Calculated properties

InGaZnO4 in the amorphous state, O atom (bonded to 1 In, 1 Ga and 2 Zn; to 1 In, 1 Ga and 1 Zn without the defect; 3.07 Å from the defect) at interstitial H (charge -1; as H on metal; nearest metals Ga at 1.7 Å, Zn at 1.7 Å, Ga at 3.0 Å, In at 3.3 Å and Ga at 3.4 Å) | r2SCAN meta-GGA (remark: such values missed their lab check; a learned potential made the glass; the structure isn't a minimum in HSE06; usually not the lowest form at this charge) | ¹⁷O C_Q: -3.17 MHz | asymmetry parameter η of the electric field gradient tensor: 0.81
In-Ga-Zn oxide (amorphous, 10:1:1 metal atomic ratio), O atom (bonded to 4 In at 2.04 to 2.56 Å), quenched structure 4, no defects | r2SCAN meta-GGA (remark: such values missed their lab check; a learned potential made the glass) | ¹⁷O C_Q: 3.98 MHz | asymmetry parameter η of the electric field gradient tensor: 0.33
In-Ga-Zn oxide (amorphous, 2:2:1 metal atomic ratio), O atom (bonded to 2 In, 1 Ga and 1 Zn at 2.04 to 2.15 Å), quenched structure 1, no defects | r2SCAN meta-GGA (remark: such values missed their lab check; a learned potential made the glass; the sign means little, as η is near 1) | ¹⁷O C_Q: 3.20 MHz | asymmetry parameter η of the electric field gradient tensor: 0.90
amorphous In-Zn mixed oxide with a molar In-to-Zn ratio of 1:5, O atom (bonded to 1 In and 3 Zn; 3.55 Å from the defect) at an O vacancy (charge +2; the missing O was bonded to 4 Zn; nearest metals Zn at 1.9 Å, Zn at 2.0 Å, Zn at 2.1 Å, Zn at 2.5 Å and Zn at 2.9 Å) | LAK on r2SCAN geometries (remark: such values missed their lab check; a learned potential made the glass; the sign means little, as η is near 1) | ¹⁷O C_Q: 1.70 MHz